[LDA] rhombohedral copper stannate (CuSnO3) [R-3, #148]: density of states within about 0.4 eV of the Fermi level = 0.532 states/eV per atom, spin polarisation near the Fermi level = -64.35 %, largest spin moment on one atom = 0.579 μB
[HSE] hexagonal Pd2Ge [P-62m], Ag substituting for Pd (11-fold site), 8.33% Ag: density of states within about 0.4 eV of the Fermi level = 0.143 states/eV per atom
[GGA-PBEsol] Mg12Nd [C2/m], neutral H interstitial, 26-atom cell (remark: doubtful: the cells may be in different spin or electronic states, so their differences needn't come from the stated change): density of states within about 0.4 eV of the Fermi level = 1.096 states/eV per atom, spin polarisation near the Fermi level = 61.10 %, net spin moment of the cell = 7.794 μB, largest spin moment on one atom = 3.276 μB
[LDA] Mg3NiIn3Ge2 [P31m]: density of states within about 0.4 eV of the Fermi level = 0.338 states/eV per atom
[rMS-RPBEl] hexagonal Sc10In3Sb3 [P-62m, #189]: density of states within about 0.4 eV of the Fermi level = 0.759 states/eV per atom
[GGA-PBEsol] tetragonal Zr4IrGa [P4/mcc, #124], neutral Zr vacancy, 24 atoms/cell: density of states within about 0.4 eV of the Fermi level = 1.135 states/eV per atom
[r²SCAN] tetragonal MnIrPt2 [P4/mmm, #123]: density of states within about 0.4 eV of the Fermi level = 0.738 states/eV per atom, largest spin moment on one atom = 3.835 μB
[r²SCAN] monoclinic NbVMo8Si6 [C2, #5], neutral Si vacancy (next to 8 Mo and 2 Si), 32 atoms/cell: density of states within about 0.4 eV of the Fermi level = 0.636 states/eV per atom
[SOGGA] orthorhombic Ba2CuSn3 [Fmmm, #69], neutral Ba vacancy (next to 4 Cu and 8 Sn), 24 atoms/cell: density of states within about 0.4 eV of the Fermi level = 0.487 states/eV per atom
[HSE] orthorhombic ordered PtNi2Al2.5Ga0.5 [Imm2, #44], pair arrangement: intermediate: density of states within about 0.4 eV of the Fermi level = 0.301 states/eV per atom
[GGA-PBEsol] hexagonal Y5Ge3 [P63/mcm, #193], substitutional As impurity at the Ge site, 1/12 substitution: density of states within about 0.4 eV of the Fermi level = 0.660 states/eV per atom
[r²SCAN] Pd5SnSi [P4/mmm], neutral Pd vacancy (12-fold site), 28-atom cell: density of states within about 0.4 eV of the Fermi level = 0.238 states/eV per atom